Computed values

According to r²SCAN, F interstitial in amorphous InGaZnO4 (cooling rate 3 K/ps) (charge -1, as a fluoride ion, with F bonded to Zn at 2.05 Å, Zn at 2.20 Å, In at 2.31 Å, In at 2.51 Å) (remark: a learned potential made the glass) has an ω_max of the defect (harmonic, host fixed) of 379 1/cm and a Bader partial charge on that fluorine of -0.82 e.